Calculated properties

r2SCAN with HSE06's shift predicts that glassy SiSrON (30.1 at.% Si, 12.3 at.% Sr, 27.6 at.% O and 29.9 at.% N) (remark: a learned potential made the glass) has a calculated Eg (Tauc) of 4.730 eV and a refractive index n at λ = 633 nm of 1.801.

r2SCAN with HSE06's shift predicts that amorphous Zr57La33Y10 oxide (remark: a learned potential made the glass) has a calculated Eg (Tauc) of 5.228 eV and a refractive index n at λ = 633 nm of 2.116.

r2SCAN with HSE06's shift gives glassy SiAlBCaON (20.5 at.% Si, 9.2 at.% Al, 6.4 at.% B, 4 at.% Ca, 42.5 at.% O and 17.3 at.% N) (remark: a learned potential made the glass) a calculated Eg (Tauc) of 5.242 eV and a refractive index n at λ = 633 nm of 1.691.

r2SCAN with HSE06's shift predicts that glassy Sb-Se-Ge-Te (26 at.% Se, 17 at.% Ge and 6 at.% Te, balance Sb) (remark: a learned potential made the glass; this method failed a lab check: Tauc gap, between like materials) has a calculated Eg (Tauc) of 0.343 eV.

r2SCAN with HSE06's shift predicts that glassy yttrium hafnium scandium oxide (Hf/(Y+Hf+Sc) = 0.32, Sc/(Y+Hf+Sc) = 0.21) (remark: a learned potential made the glass) has a calculated Eg (Tauc) of 5.447 eV and a refractive index n at λ = 633 nm of 2.047.

r2SCAN with HSE06's shift predicts that glassy aluminum tantalum zirconium oxide (Ta/(Al+Ta+Zr) = 0.25, Zr/(Al+Ta+Zr) = 0.24) (remark: a learned potential made the glass) has a calculated Eg (Tauc) of 5.079 eV and a refractive index n at λ = 633 nm of 1.954.

r2SCAN with HSE06's shift predicts that glassy SiYAlBaON (21 at.% Si, 9.3 at.% Y, 7.3 at.% Al, 2.8 at.% Ba, 40 at.% O and 19.7 at.% N) (remark: a learned potential made the glass) has a calculated Eg (Tauc) of 4.606 eV and a refractive index n at λ = 633 nm of 1.848.

r2SCAN with HSE06's shift gives glassy niobium titanium lanthanum oxide (Ti/(Nb+Ti+La) = 0.34, La/(Nb+Ti+La) = 0.26) (remark: a learned potential made the glass) a calculated Eg (Tauc) of 4.303 eV and a refractive index n at λ = 633 nm of 2.169.

r2SCAN with HSE06's shift gives amorphous Ge26Si7Te67 (remark: a learned potential made the glass; this method failed a lab check: Tauc gap, between like materials) a calculated Eg (Tauc) of 0.621 eV.

r2SCAN with HSE06's shift predicts that amorphous Zr57Y43 oxynitride with 16% N (remark: a learned potential made the glass) has a calculated Eg (Tauc) of 3.725 eV and a refractive index n at λ = 633 nm of 2.239.

r2SCAN with HSE06's shift predicts that glassy silicon boron oxide (Si₀.₉₅B₀.₀₅O₁.₉₇₅) (remark: a learned potential made the glass) has a calculated Eg (Tauc) of 8.222 eV and a refractive index n at λ = 633 nm of 1.462.

r2SCAN with HSE06's shift gives glassy Hf-Zr-Ti-O (cation ratio Hf:Zr:Ti = 74:21:5) (remark: a learned potential made the glass) a calculated Eg (Tauc) of 4.592 eV and a refractive index n at λ = 633 nm of 2.138.